Simulation summary

Q: What does r2SCAN+rVV10 give for Mn1 Sn1 Te2 [#166]?
A: The energy of the lowest non-ferromagnetic order relative to the ferromagnetic state is -21 meV per magnetic atom.

Q: What does DFT (r2SCAN) give for F6 Na1 Nb1 Rb2 [#139] (remark: the magnetic order is undecided)?
A: The largest atomic magnetic moment is 0.99 μ_B, the magnetization is 0.14 T and the energy of the lowest non-ferromagnetic order relative to the ferromagnetic state is 0.0 meV per magnetic atom.

Task: estimate the r2SCAN+rVV10 result for a (010) slab of C2 N4 Ti1 [#60].
Answer: surface energy σ 0.5 J/m²

Q: What does hybrid DFT (HSE06) give for Li2PbO2 [C2/c]?
A: The theoretical minimum vertical gap between the valence and conduction bands is 3.21 eV and the theoretical SOC-corrected band gap is 3.04 eV.